Calculated properties

At the DFT-r2SCAN level, SrV3Si2 (space group P2/m) shows a magnetic moment per atom of 0.00 Bohr magnetons per atom.